r²SCAN run on NiZn6 (Cmcm) finished: near-Fermi-level density of states (DOS, window half-width ≈ 0.4 eV) = 0.254 states/eV per atom
GGA-PBEsol run on orthorhombic Pd2USi2 (Fmmm), Cd atom occupying a Pd lattice site, 1 of 12 replaced finished: a-axis length = 5.683 Å, b = 5.677 Å, c-axis length = 10.30 Å, mean distance between the dopant and its 4 nearest neighbours = 2.575 Å, ΔV_atom/V_atom = 1.366 %
LDA run on monoclinic SnHf3S8 (P2/m), two-dimensional crystal, 1 ML finished: ionization potential (IP) = 6.78 eV
AM05 run on rhombohedral Nb3ZrC4 (R-3m), neutral Zr antisite on the Nb site (site 1 of 2), 32-atom host supercell finished: near-Fermi-level density of states (DOS, window half-width ≈ 0.4 eV) = 0.329 states/eV per atom
GGA-PBEsol run on hexagonal CuCo3 (P-6m2) finished: net magnetization = 1.13 μB/atom
r²SCAN run on (11-20)-oriented hexagonal GaNiPtSc surface (P-6m2), t_film = 6.2 Å finished: theoretical E_g = 0.00 eV
GGA-PBEsol run on Ti4Ni3Ag5Al4 (P-43m) finished: average volume per atom = 14.7 A^3/atom
GGA-PBEsol run on triclinic UBa2Na2O2S4 (P-1), Li atom occupying a Na lattice site, 1 of 8 replaced finished: theoretical width of the largest electronic gap close to E_F = 1.287 eV, theoretical occupied-unoccupied gap = 1.287 eV